Calculated properties

At the HSE06 level, the (11-20) surface of Li2Ba2SbBi [P-6m2] (7.4 Å film) shows an average nearest-neighbor distance of 2.953 Å, a slab thickness between the outermost nuclei of 5.039 Å and a shortest nearest-neighbor distance of 2.623 Å. At the LAK level, a neutral Ni-on-As antisite defect in NiZnAs [F-43m] (24 atoms per supercell, pure elements as reference) (remark: doubtful: it includes the strain energy of another functional's geometry) shows a formation energy of 1.56 eV. According to HSE06, BiSbOS2 [Cm] has a theoretical bandgap energy of 1.96 eV. At the r2SCAN level, a substitutional vanadium impurity at the Zn site (site 2 of 2) in Cd2ZnTe3 [P1] (1-in-4 replacement) shows a unit-cell edge length a of 4.589 Å, a b-axis lattice constant of 7.828 Å, a lattice constant c of 11.96 Å, a mean distance between the dopant and its 4 nearest neighbours of 2.756 Å and a volume change per atom of 0.815 %.